First-principles data

Compound & Symmetry & Case & Functional & Remark & Result \\
\hline
Fe_i (intralayer) in free-standing monolayer 2H-WS₂ & - & - & rev-vdW-DF2 & the same atoms are lower as another defect; such values missed their lab check & (+2/+1) CTL above the VBM -0.53 eV; (+2/+1) CTL below the CBM 2.40 eV; ε(+2/+1) vs. vacuum -6.46 eV; (+1/-1) CTL above the VBM 0.86 eV; (+1/-1) CTL below the CBM 1.01 eV; ε(+1/-1) vs. vacuum -5.07 eV \\
Si₄O₅N₂ in the amorphous state & - & one Xe atom, at the bottleneck of one cell, ring of 6 Si, 3 N and 3 O atoms, centered 1.94 Å from the nearest atom of the unperturbed glass, shortest Xe–Si distance 2.79 Å & rev-vdW-DF2 on r2SCAN+rVV10 geometries & not checked against measurements; a learned potential made the glass & permeation energy barrier ΔE_perm (top of the easiest pathway through the glass, with the free gas as zero) 3.88 eV; diffusion barrier (highest point on the lowest-barrier path through the glass, relative to the lowest-energy site) 4.02 eV \\
antipolar orthorhombic Pbca Hf₀.₅Zr₀.₅O₂ with a titanium cation fraction of 6.25% & - & coherent with the (111) plane of the polar phase at +1% biaxial strain, in its own most stable orientation, one SQS supercell (Hf₁₅Zr₁₅Ti₂O₆₄) & HSE06 on r2SCAN+rVV10 geometries & not checked against measurements & HOMO offset relative to the polar Pca2_1 film, with levels aligned at the anions -0.07 eV; conduction-band offset relative to the polar Pca21 film (anion-aligned) -0.16 eV \\
the gas-phase ion-pair formation e⁻ + TiHCl3 → TiHCl2⁺ + Cl⁻ + e⁻ & - & - & B2GP-PLYP-D3(BJ)//ωB97X-D3(BJ) & not checked against measurements; a ground state's spin is unsure & thermochemical reaction threshold ΔE(0 K) 9.34 eV \\
polar orthorhombic (Pca21) HfO2 with Al on 12.5% of the cation sites and compensating vacancies on 3.12% of the O sites, with the dopants filling adjacent cation planes in turn, normal to the polar phase's a axis & - & stress-free, Hf28Al4O62 cell, uniform polarization reversal with the polar and spacer layers swapping roles & HSE06 on r2SCAN+rVV10 geometries & not checked against measurements; may be too low, as this method's own top may lie elsewhere & barrier height for polarization switching 19.7 meV per formula unit \\
surface-fluorinated bixbyite Y₂O₃(111) (F coverage: 3.1 atoms/nm²) & - & reaction Y(HCOO)* + 2 F* → Y vacancy + YF2(HCOO)(g) at a top Y atom (originally bonded to 3 O and 3 F), 1.94 nm² surface cell & r2SCAN+rVV10 & not checked against measurements; a state may be metastable & energy change on desorption of the etch product 8.16 eV \\
the gas-phase dissociative ionization e⁻ + TiCl3(OH) → TiCl2(OH) + Cl⁺ + 2 e⁻ & - & - & r2SCAN-D4//ωB97X-D3(BJ) & not checked against measurements & thermochemical reaction threshold ΔE(0 K) 17.26 eV \\
gas-phase dissociative electron attachment e⁻ + InMe(tBu) → In(tBu)⁻ + CH3 & - & - & PBE0-D3(BJ)//ωB97X-D3(BJ) & not checked against measurements & thermochemical reaction threshold ΔE(0 K) 0.81 eV \\
amorphous indium zinc oxide with an atomic In:Zn ratio of 5:1 & - & O atom (bonded to 3 In and 1 Zn; 3.88 Å from the defect) at interstitial H (charge +1; as a hydroxyl; nearest metals In at 2.6 Å, In at 2.7 Å, In at 2.9 Å, In at 3.0 Å and In at 3.2 Å) & LAK on r2SCAN geometries & such values missed their lab check; a learned potential made the glass & ¹⁷O quadrupole coupling constant (C_Q) -3.21 MHz \\
Cl atom transfer from adsorbed SiHCl₂ to the Si-terminated NiSi₂(111) surface, leaving SiHCl* & - & - & rev-vdW-DF2 & not checked against measurements & ΔEr (each adsorbed species calculated separately) -0.04 eV \\
Ir3Ta & Pm-3m & superlattice intrinsic stacking fault on (111), with a shift of 1/3[-1-12] & r2SCAN & rough & dilatation normal to the fault plane -0.03 angstrom \\
CHCH₂CHC* → CCH₂CHC* + H* on Ir(211) & - & - & rev-vdW-DF2 & this method missed its lab check & ETS − EIS, with the adsorbed reactant as initial state 0.27 eV \\
bilayer SnSe₂ (antiparallel, midway between AbC AcB and AbC BaC) & - & +4% in-plane biaxial strain, sites labeled bottom to top, uppercase for anions and lowercase for cations & r2SCAN+rVV10 & not checked against measurements & total energy relative to the AbC AcB stacking 27.46 meV per unit cell; distance from the top atomic plane of the lower layer to the bottom atomic plane of the upper layer 3.141 angstrom \\
amorphous In-Ga-Zn oxide (In:Ga:Zn = 1:2:1) & - & Ga atom (bonded to 4 O; 2.96 Å from the defect) at interstitial H (charge -1; as a hydroxyl; nearest metals Ga at 2.5 Å, Ga at 2.6 Å, Ga at 2.9 Å, Ga at 3.0 Å and Zn at 3.2 Å) & r2SCAN & not checked against measurements; a learned potential made the glass; metals trap two of the electrons, and in HSE06 such forms are almost never as stable as charge +1; without the cell's charged background, about 0.2 eV higher per unit of positive charge; with the core hole its sign may differ & initial-state chemical shift of the Ga 1s binding energy from its mean in the defect-free film -0.17 eV; Ga 1s binding energy shift in the initial-state approximation, relative to the same atom without the defect -0.06 eV \\
bare cubic TaN(100), distorted & - & etch step CCl4(g) → CCl3 (on 2 Ta) + Cl (on 1 Ta), where the CCl3 is held only through its Cl, with no bond from its C to the surface (CCl4 breaking its C-Cl bond), 1.54 nm² surface cell & r2SCAN+rVV10 & not checked against measurements; no saddle was found; the ideal slab's distortion is peculiar to this cell & transition-state energy relative to the initial state of the path 0.00 eV \\
4H-silicon carbide & - & arsenic-nitrogen pair (As_Si–Nᵢ), 4H polytype, charge 0, on the Si site with 4 C at 1.89 to 1.90 Å, atom: N with 1 C at 1.42 Å and 3 Si at 1.65 to 2.02 Å, part of the defect & r2SCAN & - & QTAIM atomic charge of N in the ground state -1.90 e \\
amorphous In-Ga-Zn-O (In:Ga:Zn = 4:1:1) & - & Zn atom (neighbours O at 1.91, 2.00, 2.03 and 2.43 Å; H at 1.81 Å; nearest metal Ga at 2.98 Å; 1.81 Å from the defect) at interstitial H (charge 0; as H on metal; nearest metals Zn at 1.8 Å, Zn at 2.3 Å, Zn at 2.3 Å, Ga at 2.3 Å and Ga at 2.5 Å) & r2SCAN & a learned potential made the glass; the structure isn't a minimum in HSE06; this form is never the stable one in HSE06 & spin-up minus spin-down s-electron count in the atomic PAW sphere 0.006 electrons; atomic p spin population (PAW sphere) 0.021 electrons; d contribution to the atomic spin moment inside the PAW sphere 0.043 electrons \\
2H-MoTe2 & P63/mmc & S on Te's site, with the pure elements as reservoirs & rev-vdW-DF2 with HSE06 band edges & not checked against measurements & formation energy ΔEf with the Fermi level at the center of the bandgap -0.84 eV; defect charge state q (EF at midgap) 0.00 e \\
gas-phase dissociative electron attachment e⁻ + 4-NCC6H4NH2 → C6H6N⁻ (SMILES Nc1cc[c]cc1) + CN & - & parent molecule: 4-aminobenzonitrile & CCSD(T)//ωB97X-D3(BJ) & not checked against measurements & thermochemical reaction threshold ΔE(0 K) 4.81 eV \\
a C dangling bond (backed by three Si) near the interface of SiO2 on the polar faces of 4H-SiC & - & 1.0 Å into the 4H-SiC from interface 2, the C face, (000-1), of 4H-SiC against SiO2 & HSE06 & one site in one model; this method failed its lab check & position of the 0/-1 charge transition level relative to the valence-band maximum of 4H-SiC 1.77 eV; E_CBM − ε(0/-1) in 4H-SiC 1.37 eV; Et − Ev (0/-1), a-SiO₂ 4.12 eV; CTL (0/-1) depth below the a-SiO₂ CBM 3.35 eV \\
a-SiO₂ with a surface OH coverage of 4.1 per nm² & - & reaction O-H* + Ru(EtCp)(dmpd) → O-Ru(EtCp)* + Hdmpd (Ru(EtCp)(dmpd) = (2,4-dimethylpentadienyl)(ethylcyclopentadienyl)ruthenium) at a full inhibitor layer of bis(dimethylamino)dimethylsilane (bound by SiMe2(NMe2)2 + H* → SiC4H12N* + C2H7N; 2.1 per nm²), 1.45 nm² supercell & r2SCAN+rVV10 & one patch of a glass that a learned potential made; the slab has a lower form & Bader charge on the reacting O atom in the transition state -1.53 e; Bader charge on the reacting H atom in the transition state 0.28 e; Bader charge on the reacting Ru atom in the transition state 0.79 e; Bader charge on the reacting C atom in the transition state -0.17 e \\
additional H atom in a-TiN & - & average over simulation cells, without tunneling correction & RPBE + harmonic transition-state theory on rescaled r2SCAN geometries and vibrations & not checked against measurements; for H in metallic glasses such barriers are mostly above the measured ones; a learned potential made the glass; may be off by several orders of magnitude & base-10 logarithm of the diffusivity in m²/s at 25 °C -36.8; base-10 logarithm of the diffusivity in m²/s at 100 °C -30.7; base-10 logarithm of the diffusivity in m²/s at 400 °C -19.7 \\
c-boron nitride & - & diffusion of interstitial tungsten, path: the lowest for long-range travel, charge +2 & PBEsol & not checked against measurements & migration barrier 1.95 eV \\
gaseous MoOBr4 & - & name: tetrabromooxomolybdenum & r2SCAN-D4//ωB97X-D3(BJ) & not checked against measurements & VIE 9.43 eV; IP_ad (cation rearranges during geometry optimization) 9.12 eV; EA_v 3.87 eV; adiabatic EA 4.12 eV; vertical detachment energy of the anion 4.13 eV \\